DFT results

LaCsTe2(11-20) surface (space group R3m), 9.3 Å film / PBEsol+D3(BJ) / theoretical lowest direct bandgap 1.776 eV
InAgTe2(11-20) surface (space group P3m1), 9.1 Å film / DFT (LDA) / theoretical lowest direct bandgap 0.829 eV; vs observed: bulk InAgTe2 (I-42d): smallest direct gap 1.12 eV (300 K, absorption)